Computed values

CaLaBi6 (P4/mmm), neutral Bi vacancy (next to 8 Bi, 2 Ca and 2 La), 32-atom cell, from the pure elements by optPBE-vdW (remark: doubtful: it includes the strain energy of another functional's geometry) → formation energy E$_{f}$ 0.37 eV
Al$_{2}$GaP$_{2}$Sb (Imm2, no. 44), Bi atom occupying a Sb lattice site, 1 of 5 replaced by PET-OMAD-S (machine-learned potential) → substitution energy E$_{sub}$ 0.60 eV
MgVF6 (R-3), neutral V-on-Mg antisite, 32-atom cell by r2SCAN meta-GGA → degree of spin polarisation around E$_{F}$ 100 %, total spin magnetic moment of the cell 7 μB, maximum local spin moment 1.566 μB
CInNb$_{2}$ MAX phase (P6$_{3}$/mmc, no. 194) by DFT (PBEsol) → unit cell dimension a 3.158 Å, unit-cell parameter c 14.33 Å; vs experimental value: a = 3.17 Å (MAX phase)
K2Rh2Se3S (Cm) by PET-OMat-S (machine-learned potential) → transverse elastic wave velocity in the polycrystal 2.426 km s⁻¹, Debye temperature from elastic constants 282.9 K
Br$_{2}$OOs (Immm, no. 71) by rev-vdW-DF2 → average DOS within approximately ±0.4 eV of the Fermi level 0.290 states/eV per atom
BeCl$_{6}$SbTl (P3, no. 143), two-dimensional crystal, 2-layer by r2SCAN meta-GGA → CBM effective mass 6.70 m_0
Sc5Ge3 (P63/mcm), Na substituting for Ge, 1 in 12 by DFT (PBEsol) → average DOS within approximately ±0.4 eV of the Fermi level 0.787 states/eV per atom
Br$_{2}$PdSe$_{6}$ (P-1, no. 2), neutral Se vacancy (site 2 of 3), relative to the pure elements, supercell of 27 atoms by mBEEF (remark: doubtful: it includes the strain energy of another functional's geometry) → formation energy E$_{f}$ 0.89 eV
MnPd14Ag (P4/mmm), neutral Pd vacancy (site 1 of 5), 32-atom cell by r2SCAN meta-GGA → average DOS within approximately ±0.4 eV of the Fermi level 1.114 states/eV per atom, degree of spin polarisation around E$_{F}$ -17.12 %, total spin magnetic moment of the cell 16.67 μB, maximum local spin moment 4.309 μB
HfS$_{3}$ (P2$_{1}$/m, no. 11), Ge atom occupying a S lattice site (site 3 of 3), 1 of 24 replaced by r2SCAN+D3(BJ)-ATM (remark: doubtful: it includes the strain energy of another functional's geometry) → substitution energy E$_{sub}$ 4.67 eV
MgMo$_{2}$Si$_{2}$ (P4/mbm, no. 127) by HSE06 hybrid DFT (remark: doubtful: it includes the strain energy of another functional's geometry) → formation energy from the elements -0.38 eV atom⁻¹
Au$_{8}$CuTi (C2/m, no. 12) by EAM (force field) → volume 16.7 A^3/atom
SnTe$_{2}$Y$_{3}$ (C2/c, no. 15) by DFT-LDA → average DOS within approximately ±0.4 eV of the Fermi level 0.347 states/eV per atom
FLaPRh (P4/nmm, no. 129), neutral La antisite on the Rh site, relative to the pure elements, supercell of 32 atoms by optB88-vdW (remark: doubtful: it includes the strain energy of another functional's geometry) → formation energy E$_{f}$ 3.09 eV
MoN$_{2}$W$_{2}$Zr (110) (P4mm, no. 99), 8.5 Å slab by HSE12+SOC → work function 3.88 eV